Calculations on an interstitial silver atom (Ag_i) in alpha-quartz SiO2 (space group #154) (charge 0, spin 1/2, about C2 symmetry, nucleus: O with 2 Si at 1.62 Å, 4.57 Å from the atom with the most spin, mean of 2 alike) with DD-PBE0 on HSE06 geometries (remark: this charge is never the stable one) yield an isotropic ¹⁷O hyperfine coupling a of -4.58 MHz, an axial ¹⁷O hyperfine coupling b (A∥ = a + 2b) of -0.98 MHz, a quadrupole coupling eQVzz/h of ¹⁷O of -4.89 MHz and a net spin on the atom (in its Voronoi cell) of 0.006 electrons.

With DFT (r2SCAN), we obtain for an O atom (bonded to 3 Ga; 3.99 Å from the defect) at interstitial H (charge +1; as a hydroxyl; nearest metals Ga at 2.5 Å, Ga at 2.6 Å, In at 2.6 Å, In at 2.7 Å and In at 2.7 Å) in a-InGaZnO4 (cooling rate 3 K/ps) (remark: not checked against measurements; a learned potential made the glass; without the cell's charged background, about 0.2 eV higher per unit of positive charge; with the core hole its sign may differ) an initial-state O 1s binding-energy shift (relative to its element's mean in the defect-free film) of 0.41 eV and an initial-state O 1s binding-energy shift (relative to the same atom without the defect) of 0.07 eV.

Calculations on the reaction Ru(chd)(CO)2* → Ru(chd)(CO)* + CO* on Ru(10-11) (chd: 1,3-cyclohexadiene) with optB88-vdW//rev-vdW-DF2 (remark: the same calculation in rev-vdW-DF2 missed its lab check; no saddle was found on the path) yield an energy of the proposed path's top above the adsorbed reactant of 0.12 eV.

Calculations on a substitutional carbon impurity at the oxygen site (C_O) in m-HfO2 (3-coordinate O site, mean O–Hf bond length 2.08 Å, spin-only moments 0 μB (charge +4) and 1 μB (charge +3), charge +3 in a higher-lying local minimum) with HISS (remark: it has rearranged away from the named sites) yield a mass-weighted displacement ΔQ between the charge states (+4/+3) of 2.62 amu^½ Å and a largest displacement of an atom between the charge states (+4/+3) of 0.19 Å.